Simulation summary

formula & space group & system & functional & density of states within about 0.2 eV of the Fermi energy [states/eV per atom] \\
\hline
Y4Rh2Au & R-3m & (10-11) surface, 12.4 Å film & optB88-vdW & 0.767 \\